{"compound": "B4 ZnO", "system": "sheared by +1.8% between the [1-100] and [11-20] axes", "method": "r2SCAN meta-GGA", "avg. NN distance r_NN [Å]": 1.974, "shortest bond length from Zn to its first coordination sphere [Å]": 1.974, "maximum distance from Zn to its first-shell neighbors [Å]": 1.981}
{"compound": "SrCaAu2Zn", "space_group": "Imm2, #44", "system": "under uniaxial strain of +2% in the [001] direction, other dimensions fixed", "method": "r2SCAN meta-GGA", "avg. NN distance r_NN [Å]": 2.891, "shortest bond length from Sr to its first coordination sphere [Å]": 3.208, "maximum distance from Sr to its first-shell neighbors [Å]": 3.944}
{"compound": "monoclinic WP2", "system": "sheared by +5.4% between the [100] and [010] axes", "method": "r2SCAN meta-GGA", "avg. NN distance r_NN [Å]": 2.366, "shortest bond length from P to its first coordination sphere [Å]": 2.191, "maximum distance from P to its first-shell neighbors [Å]": 2.806}
{"compound": "MgHfNiZn", "space_group": "F-43m, #216", "system": "in the MgHfPtZn lattice", "method": "r2SCAN meta-GGA", "avg. NN distance r_NN [Å]": 2.799, "average Ni-site bond length (8 nearest neighbors) [Å]": 2.799}